{"compound": "Cd5ZnS2Te4", "space_group": "Pm", "system": "neutral S monovacancy (VS) (site 2 of 2), supercell of 24 atoms", "method": "HISS", "calculated width of the largest electronic gap close to E_F [eV]": 1.762, "calculated energy gap between occupied and unoccupied states [eV]": 1.762}
{"compound": "Sc5Si6", "space_group": "P2/m", "system": "Sc-site Mg (MgSc) (site 2 of 3), 1 out of 20", "method": "GGA-PBEsol", "substitution energy E_sub [eV]": 2.0}
{"compound": "Ti2MoAl8Ni", "space_group": "P3m1", "method": "optB88-vdW", "remark": "doubtful: it includes the strain energy of another functional's geometry", "formation energy [eV per atom]": -0.3}
{"compound": "RhIn2", "space_group": "I4/mcm", "system": "(101) surface, 10.7 Å film", "method": "r²SCAN", "remark": "doubtful: it includes the strain energy of another functional's geometry", "surface energy σ [J/m^2]": 0.9}
{"compound": "EuCdPb (11-20)", "space_group": "P63mc", "system": "10.0 Å thick film", "method": "HSE", "calculated VBM–CBM gap [eV]": 0.0}
{"compound": "Ta3InB2", "space_group": "P63/mmc", "method": "AM05", "N(E) within ~0.4 eV of E_F [states/eV per atom]": 0.293}
{"compound": "ScHf4Zn5", "space_group": "P4/mmm", "system": "Sc-site W (WSc), 1 out of 4", "method": "DFT-LDA", "remark": "doubtful: it includes the strain energy of another functional's geometry", "substitution energy E_sub [eV]": 1.8}
{"compound": "HfWO5", "space_group": "Cc", "system": "W-site Ta (TaW), 1 out of 4", "method": "GW (G₀W₀@r²SCAN)", "calculated width of the largest electronic gap close to E_F [eV]": 2.525, "calculated energy gap between occupied and unoccupied states [eV]": 1.463}
{"compound": "CsPS3", "space_group": "Immm", "system": "Sb substituting for S (5-fold site), 1 in 18", "method": "r²SCAN", "total spin magnetic moment of the cell [μ_B]": 1, "highest spin moment of any atom [μ_B]": 0.294}
{"compound": "Co3Al2Si", "space_group": "P4/mmm", "system": "Al-site Sn (SnAl), 1 out of 8", "method": "HSE", "N(E) within ~0.4 eV of E_F [states/eV per atom]": 0.228, "spin polarization ratio near the Fermi energy [%]": 10.82, "total spin magnetic moment of the cell [μ_B]": 8.17, "highest spin moment of any atom [μ_B]": 0.956}
{"compound": "MgZrPdAg", "space_group": "F-43m", "method": "HSE12", "N(E) within ~0.4 eV of E_F [states/eV per atom]": 0.541}
{"compound": "Ca2AlTaO6", "space_group": "P21/c", "system": "O-site N (NO) (site 1 of 3), 1 out of 24", "method": "SevenNet-l3i5 (machine-learned potential)", "substitution energy E_sub [eV]": 5.1}
{"compound": "ScIrBi", "space_group": "F-43m", "system": "neutral Ir monovacancy (VIr), supercell of 24 atoms", "method": "r²SCAN", "average outward displacement of the defect's nearest neighbors [angstrom]": -0.015, "maximum change in position of a host atom [angstrom]": 0.053}
{"compound": "Pd3Ag13", "space_group": "Amm2", "system": "Ag-site Au (AuAg) (site 4 of 7), 1 out of 26", "method": "GGA-PBEsol", "substitution energy E_sub [eV]": -0.2}
{"compound": "AgZnTe2", "system": "(110) slab, ~9 Å thick, outermost Te replaced by S", "method": "GGA-PBEsol", "remark": "doubtful: the cells may differ in a second way, such as a distortion that only some of them made, so their differences needn't come from the stated change", "work function Φ [eV]": 5.3}
{"compound": "stannite-type Cu2HgGeTe4 (100)", "system": "6.1 Å thick film", "method": "HSEsol+SOC", "conduction band minimum below the vacuum level [eV]": 4.4}